Calculations on chalcopyrite-type silver iron disulfide with r²SCAN yield an electron mass m* in the basal (ab) plane of 1.9 m_0 and an effective mass of electrons along the crystallographic c axis of 0.98 m_0.
With r2SCAN shifted to the HSE06 gap, we obtain for NpRb3F6 in P21/c a calculated absorption onset relative to the band gap of 2.08 eV, a photon energy at which the direct absorption coefficient reaches 10 μm⁻¹ of 4.81 eV, an absorption coefficient at 589 nm from direct transitions of 0.00 per μm and a limiting efficiency of a 0.5-micrometre-thick solar cell based on the direct absorption spectrum of 1.3 %.